[PBEsol ΔSCF on r2SCAN+rVV10 geometries] gaseous bis(dimethylamino)dimethylsilane (SiMe2(NMe2)2), C atom (bonded to 3 H and N; one of 4 alike), gas phase, single molecule: C 1s photoelectron peak position on a vacuum-referenced binding-energy scale calibrated with one experimental line = 290.98 eV, C 1s chemical shift referenced to the carbon atom bonded to 4 H in the free CH4 molecule = 0.14 eV